Calculated properties

Formula	Case	Functional	Remark	Result
aminated monoclinic HfO2(001), with 3.8 bridging NH2 and 3.8 bridging OH per nm²	C atom (in C5HF6O2; bonded to O and 2 C; one of 2 alike) of reacted hexafluoroacetylacetone (enol) (split into C5HF6O2 (on Hf) and H (on O)), coverage 0.95 per nm²	PBEsol ΔSCF on r2SCAN+rVV10 geometries	not checked against measurements; the surface is metastable, as it has a lower form; other products may be lower; less sure, as electrons probably drifted into a level that the hole pulls down	core-level C 1s binding-energy shift (relative to C bonded to O and 2 C in gaseous Hhfac, a mean over 2 such atoms) -2.54 eV
non-crystalline SiO2 carrying 4.1 OH per nm² of surface	C atom (in C12H33HfN4; bonded to 3 H and N; C-N 1.44 Å; one of 3 alike) of reacted Hf(NEtMe)4 (turned into C12H33HfN4 (with H from the slab, on O)), coverage 0.69 per nm²	r2SCAN ΔSCF on r2SCAN+rVV10 geometries	not checked against measurements; one small patch, and a learned potential made the glass; the surface is metastable, as it has a lower form; other products may be lower	core-level C 1s binding-energy shift relative to C bonded to 3 H and N in gaseous Hf(NEtMe)4, a mean over 4 such atoms -0.77 eV; initial-state part of the C 1s shift relative to C bonded to 3 H and N in gaseous Hf(NEtMe)4, a mean over 4 such atoms -0.10 eV; screening contribution to the C 1s CLS relative to gas-phase TEMAHf (C bonded to 3 H and N, averaged over 4 such atoms) -0.67 eV